| formula | space group | system | functional | remark | result |
|---|---|---|---|---|---|
| cesium rubidium rhodium fluoride Cs$_2$RbRhF$_6$ | No. 148 | +2.25% shear deformation between [11$\bar{2}$0] and [0001] | r²SCAN | doubtful: this method may have relaxed the cell to another structure than the given one | lowest optical phonon at the zone centre (negative if imaginary) 21.61 cm⁻¹; mean electronic relative permittivity 2.410 |
| CaGe2Te3 | Immm | - | PET-OMat-S (machine-learned potential) | - | lowest optical phonon at the zone centre (negative if imaginary) -93.25 cm⁻¹ |